## In(110) [I4/mmm]/KPrTe<sub>2</sub>(10-14) [R-3m] junction
r2SCAN+rVV10 results
shortest film–substrate distance: 3.51 angstrom
interfacial dipole: 0.232 eV

## Hf<sub>2</sub>TcIn [P4/mmm], partner: Mg(0001), face: (1 1 0)
r2SCAN+rVV10 results
r2SCAN+rVV10 work of adhesion W<sub>ad</sub> with Mg(0001): 2.23 J/m²
W<sub>ad</sub>/W<sub>coh</sub> with Mg(0001) (r²SCAN+rVV10): 1.57
r2SCAN+rVV10 interfacial energy with Mg(0001): 0.58 J/m²

## Fm-3m LaSe(100) on I-4 BPO4(100)
r2SCAN+rVV10 results
remark: this method failed a lab check: work of separation
W<sub>sep</sub>: 0.758 J/m²

## P4/mbm Nb3Si2(110) on P-3m1 MgCl2(0001)
r2SCAN+rVV10 results
remark: this method failed a lab check: work of separation
W<sub>sep</sub>: 0.254 J/m²